{"formula": "ScAuO2", "sg": "R-3m", "xc": "PET-OMat-S (machine-learned potential)", "elastic tensor component C44 [GPa]": 13.44, "polycrystalline Poisson's ratio ν (Hill average)": 0.370, "aggregate compressional wave velocity VP [km/s]": 4.669, "polycrystalline transverse sound velocity [km/s]": 2.119, "Debye temperature (elastic) [K]": 293.7}
{"formula": "Sc3Ru2Cd", "sg": "P4/mmm", "xc": "PBEsol", "elastic tensor component C44 [GPa]": 48.92, "polycrystalline Poisson's ratio ν (Hill average)": 0.310, "aggregate compressional wave velocity VP [km/s]": 4.986, "polycrystalline transverse sound velocity [km/s]": 2.616, "Debye temperature (elastic) [K]": 334.4}
{"formula": "Sc5YN6", "sg": "P-3m1", "xc": "PET-OMAD-S (machine-learned potential)", "elastic tensor component C44 [GPa]": 157.3, "polycrystalline Poisson's ratio ν (Hill average)": 0.184, "aggregate compressional wave velocity VP [km/s]": 9.237, "polycrystalline transverse sound velocity [km/s]": 5.751, "Debye temperature (elastic) [K]": 832.4}
{"formula": "Sr3Bi2Se6", "sg": "R-3m", "xc": "MACE-MPA-0+D3(BJ) (machine-learned potential)", "elastic tensor component C44 [GPa]": 27.98, "polycrystalline Poisson's ratio ν (Hill average)": 0.268}
{"formula": "NaScS2", "sg": "R3m", "xc": "PET-MAD-S 1.6 (machine-learned potential)", "elastic tensor component C44 [GPa]": 17.10, "polycrystalline Poisson's ratio ν (Hill average)": 0.262, "aggregate compressional wave velocity VP [km/s]": 5.892, "polycrystalline transverse sound velocity [km/s]": 3.348, "Debye temperature (elastic) [K]": 405.0}
{"formula": "Ti4GaPb", "sg": "P-6m2", "xc": "PET-MAD-S 1.6 (machine-learned potential)", "elastic tensor component C44 [GPa]": 44.72, "polycrystalline Poisson's ratio ν (Hill average)": 0.297, "aggregate compressional wave velocity VP [km/s]": 4.880, "polycrystalline transverse sound velocity [km/s]": 2.621, "Debye temperature (elastic) [K]": 334.8}
{"formula": "WNi2Ag", "sg": "P4/mmm", "xc": "MACE-MPA-0 (machine-learned potential)", "elastic tensor component C44 [GPa]": 81.84, "polycrystalline Poisson's ratio ν (Hill average)": 0.320, "aggregate compressional wave velocity VP [km/s]": 4.441, "polycrystalline transverse sound velocity [km/s]": 2.283, "Debye temperature (elastic) [K]": 315.7}
{"formula": "Na2LiSb", "sg": "P6_3/mmc", "xc": "PET-OMat-S (machine-learned potential)", "elastic tensor component C44 [GPa]": 12.95, "polycrystalline Poisson's ratio ν (Hill average)": 0.198, "aggregate compressional wave velocity VP [km/s]": 3.971, "polycrystalline transverse sound velocity [km/s]": 2.437, "Debye temperature (elastic) [K]": 269.6}
{"formula": "MgGdPtGe2", "sg": "I-4m2", "xc": "PET-OMat-S (machine-learned potential)", "elastic tensor component C44 [GPa]": 47.47, "polycrystalline Poisson's ratio ν (Hill average)": 0.295, "aggregate compressional wave velocity VP [km/s]": 4.062, "polycrystalline transverse sound velocity [km/s]": 2.190, "Debye temperature (elastic) [K]": 271.1}
{"formula": "YZrB4", "sg": "P6/mmm", "xc": "PET-OMat-S (machine-learned potential)", "elastic tensor component C44 [GPa]": 205.4, "polycrystalline Poisson's ratio ν (Hill average)": 0.125, "aggregate compressional wave velocity VP [km/s]": 8.912, "polycrystalline transverse sound velocity [km/s]": 5.834, "Debye temperature (elastic) [K]": 852.6}
{"formula": "Mo2Co3Pt", "sg": "P-6m2", "xc": "EAM (force field)", "elastic tensor component C44 [GPa]": 38.54, "polycrystalline Poisson's ratio ν (Hill average)": 0.412, "aggregate compressional wave velocity VP [km/s]": 4.097, "polycrystalline transverse sound velocity [km/s]": 1.587, "Debye temperature (elastic) [K]": 225.8}
{"formula": "Sc7AlN8", "sg": "I4/mmm", "xc": "SevenNet-l3i5+D3(BJ) (machine-learned potential)", "elastic tensor component C44 [GPa]": 151.6, "polycrystalline Poisson's ratio ν (Hill average)": 0.222, "aggregate compressional wave velocity VP [km/s]": 9.744, "polycrystalline transverse sound velocity [km/s]": 5.824, "Debye temperature (elastic) [K]": 865.1}
{"formula": "In3Ga3As4P2", "sg": "P3m1", "xc": "PBEsol", "elastic tensor component C44 [GPa]": 29.91, "polycrystalline Poisson's ratio ν (Hill average)": 0.276, "hardness (Vickers, empirical estimate) [GPa]": 5.119, "aggregate compressional wave velocity VP [km/s]": 4.601, "polycrystalline transverse sound velocity [km/s]": 2.560, "Debye temperature (elastic) [K]": 292.3}
{"formula": "Mg3CdO4", "sg": "P-43m", "xc": "vdW-DF3-opt1", "elastic tensor component C44 [GPa]": 61.44, "polycrystalline Poisson's ratio ν (Hill average)": 0.355, "aggregate compressional wave velocity VP [km/s]": 6.425, "polycrystalline transverse sound velocity [km/s]": 3.049, "Debye temperature (elastic) [K]": 435.3}
{"formula": "MgZr2Al", "sg": "P4/mmm", "xc": "SevenNet-l3i5 (machine-learned potential)", "elastic tensor component C44 [GPa]": 59.94, "polycrystalline Poisson's ratio ν (Hill average)": 0.365, "aggregate compressional wave velocity VP [km/s]": 4.939, "polycrystalline transverse sound velocity [km/s]": 2.275, "Debye temperature (elastic) [K]": 278.2}
{"formula": "TiVMoPt", "sg": "F-43m", "xc": "PBEsol", "elastic tensor component C44 [GPa]": 88.42, "unscreened plasma energy averaged over polarisation directions [eV]": 3.838, "ρ0λ averaged over transport directions [10⁻¹⁶ Ω m²]": 9.927, "polycrystalline Poisson's ratio ν (Hill average)": 0.324, "aggregate compressional wave velocity VP [km/s]": 5.619, "polycrystalline transverse sound velocity [km/s]": 2.869}